First-principles data

α-cristobalite SiO2(101) with a single-silanol density of 4.9 nm⁻², reaction O-B(OEt)2* + H2O → O-B(OH)(OEt)* + EtOH (co-reactant's ligand exchange; following O-H* + B(OEt)3 → O-B(OEt)2* + EtOH; the grafted B is bonded to one O of the surface), simulation cell of area 1.63 nm² by transition-state theory on RPBE//r2SCAN+rVV10 (remark: r2SCAN+rVV10 missed its lab check on barriers) => log10 of the pseudo-first-order rate constant (s⁻¹) for reaction of a free site with the gas at 1 Torr and 100 °C -5.9, log10 of the pseudo-first-order rate constant (s⁻¹) for reaction of a free site with the gas at 1 Torr and 200 °C -4.5, log10 of the pseudo-first-order rate constant (s⁻¹) for reaction of a free site with the gas at 1 Torr and 300 °C -3.6, log10 of the pseudo-first-order rate constant (s⁻¹) for reaction of a free site with the gas at 1 Torr and 400 °C -3.0, base-10 logarithm of the forward reaction rate constant (s⁻¹) from the adsorbed complex at 100 °C 0.9, base-10 logarithm of the forward reaction rate constant (s⁻¹) from the adsorbed complex at 200 °C 3.2
otherwise H-covered Si(001)-2×1, reaction SiF4(g) → SiF3* + F* (dissociative adsorption) at neighbouring atoms of two dimers in one row (bare Si and bare Si), 2.36 nm² cell by transition-state theory on r2SCAN+rVV10 (remark: this method missed its lab check on barriers) => log10 of the gas-surface reaction rate in s⁻¹ per free site at a reactant gas pressure of 1 Torr and 400 °C 0.1, log10 of the gas-surface reaction rate in s⁻¹ per free site at a reactant gas pressure of 1 Torr and 600 °C 0.7, log10 of the gas-surface reaction rate in s⁻¹ per free site at a reactant gas pressure of 1 Torr and 800 °C 1.1, log10 of the gas-surface reaction rate in s⁻¹ per free site at a reactant gas pressure of 1 Torr and 1000 °C 1.4, log10 of the surface reaction rate constant in s⁻¹, starting from the adsorbed state, at 400 °C 8.3, log10 of the surface reaction rate constant in s⁻¹, starting from the adsorbed state, at 600 °C 9.1
Ge(110) surface with each topmost Ge atom bonded to one H atom, etch step (*Ge)(*GeH)2Ge(OCH3) + HCl(g) → (*Ge)(*GeH)GeCl(OCH3) + *GeH2 (HCl breaking the Ge-Ge chain bond), in-plane cell area of 1.36 nm² by transition-state theory on RPBE//r2SCAN+rVV10 (remark: r2SCAN+rVV10 missed its lab check on barriers) => log₁₀[r(1 Torr, 25 °C)/s⁻¹] for reaction from the gas phase (r per free site) -28.5, log₁₀[r(1 Torr, 250 °C)/s⁻¹] for reaction from the gas phase (r per free site) -15.0, log₁₀[r(1 Torr, 600 °C)/s⁻¹] for reaction from the gas phase (r per free site) -7.7